Computed values

r2SCAN+rVV10 run on I-covered Ge(100) at 7.8 I atoms/nm², starting from the clean p(2×2) buckled-dimer surface, reaction HI(g) → I(surface) + 1/2 H2(g), A = 1.28 nm² per surface cell (remark: this method missed its lab check on metals; a rebuilt layer, which a real surface needn't reach) finished: coverage-averaged reaction energy, 0 → this coverage = -1.24 eV
r2SCAN+rVV10 run on 4H-SiC(11-20), clean before adsorbing 3.7 S nm⁻², reaction 1/2 S2(g) → S(surface), A = 1.07 nm² per surface cell (remark: this method missed its lab check on metals) finished: coverage-averaged reaction energy, 0 → this coverage = -2.35 eV, average ΔE of reaction over the coverage range from 0.9 per nm² to the present coverage = -2.44 eV
RPBE//r2SCAN+rVV10 run on Si(111)(2×2) + 1.3 I/nm², adsorbed on the bare adatom–rest-atom surface, reaction I(g) → I(surface), A = 1.53 nm² per surface cell (remark: r2SCAN+rVV10 missed its lab check on metals; a rebuilt layer, which a real surface needn't reach) finished: coverage-averaged reaction energy, 0 → this coverage = -2.58 eV